compound	space group	functional	formation enthalpy [eV per atom]
Cs<sub>4</sub>Ca<sub>4</sub>AsPSb<sub>2</sub>	Ama2	r²SCAN	-1.01